DFT results

Compound; Space group; System; Method; Remark; Surface energy [J/m²]
(10-10)-oriented Bi2 Mg1 Zr6 surface; P-62m, hexagonal; slab thickness = 13.5 Å; DFT (PBEsol); -; 1.50
(110)-oriented chalcopyrite-ordered InGaAs2 surface; -; slab thickness = 12.5 Å; PET-OMAD-S (machine-learned potential); -; 0.57
(110)-oriented As2 B1 K3 surface; C2/c, monoclinic; slab thickness = 6.3 Å; r2SCAN meta-GGA; -; 0.26
Rb2OsO4; I-42m; (101) surface, 15.2 Å film; MS1; doubtful: it includes the strain energy of another functional's geometry; 0.12
(101)-oriented Al4 Cu2 Fe1 surface; I4/mmm, tetragonal; slab thickness = 11.5 Å; EAM (force field); -; 1.12
(10-10)-oriented Ni3 Ta1 surface; P63/mmc, hexagonal; slab thickness = 8.8 Å; EAM (force field); doubtful: the cell's symmetry or starting geometry may have kept it from a lower structure; 2.50
VPt; P4/mmm; (110) surface, 9.4 Å film; MACE-MPA-0 (machine-learned potential); -; 2.46
(110)-oriented half-Heusler TiIrAs surface; -; slab thickness = 8.3 Å; r2SCAN meta-GGA; -; 1.90
(10-10)-oriented Nb3 Pt2 Ti4 surface; P-3m1, trigonal; slab thickness = 7.7 Å; HSE06 hybrid DFT; doubtful: it includes the strain energy of another functional's geometry; 2.60
Cs4KH5; R-3m; (11-20) surface, 8.6 Å film; r2SCAN meta-GGA; -; 0.22
(110)-oriented Cl6 Cs1 V1 surface; F-43m, cubic; slab thickness = 17.7 Å; SevenNet-l3i5 (machine-learned potential); -; 0.04
rhombohedral Ni3Se2; R32; (0001) surface, 4.7 Å film; HSE06 hybrid DFT; doubtful: it includes the strain energy of another functional's geometry; 1.23